DFT results

Sc4Ag2CuAl (space group R-3m), Mg atom occupying an Ag lattice site, 1 of 8 replaced / r²SCAN+D3(BJ)+SOC / DOS within ~0.4 eV of EF 0.753 states/eV per atom
Mg4Rh2Ag3 (space group P-3m1) / PBEsol / DOS within ~0.2 eV of EF 0.315 states/eV per atom
PbTi3O7 (space group P2_1/m), In atom occupying a Pb lattice site, 1 of 4 replaced / HSE06 (remark: doubtful: a hybrid seldom loses a moment, so this one has probably kept a false state from its start) / calculated max. energy gap near EF 2.829 eV / calculated gap between the highest occupied and lowest unoccupied levels 0.000 eV / total magnetization of the cell 0.001 Bohr magnetons / max. atomic spin moment ms 0.199 Bohr magnetons
Rh2In5 (001) (space group C2/m), t_film = 14.3 Å / PBEsol / surface energy per unit area 1.0 J/m^2
Ca2Nb2O7 (space group Fd-3m), K substituting for Nb, 1 in 8 / r²SCAN+D3(BJ) / total magnetization of the cell 4 Bohr magnetons / max. atomic spin moment ms 0.549 Bohr magnetons
PdSe, (11-20) surface slab, thickness: approx. 11 Å / mBEEF / calculated bandgap 0.0 eV
Hf2Pd3In (10-10) (space group P-3m1), t_film = 12.0 Å / r²SCAN / DOS within ~0.2 eV of EF 0.607 states/eV per atom
HfPd (space group Cmcm) / BEEF-vdW / DOS within ~0.4 eV of EF 0.762 states/eV per atom
ordered Hf0.5Ti1.5Pt3 (space group Amm2) / LDA / calculated bandgap 0.0 eV
Hf2TiTaN (space group P4/mmm), neutral Ta vacancy, 40-atom cell / r²SCAN / average outward displacement of the defect's nearest neighbors 0.055 angstrom / largest displacement of a host atom 0.179 angstrom
NbCo5 (space group F-43m), Zr atom occupying a Nb lattice site, 1 of 4 replaced / PBEsol / DOS within ~0.4 eV of EF 1.389 states/eV per atom / DOS spin polarization near EF -60.75 % / total magnetization of the cell 22.82 Bohr magnetons / max. atomic spin moment ms 1.600 Bohr magnetons
BeZnGe2As4 (100) (space group I-4), t_film = 13.8 Å / LDA (remark: doubtful: it includes the strain energy of another functional's geometry) / surface energy per unit area 1.1 J/m^2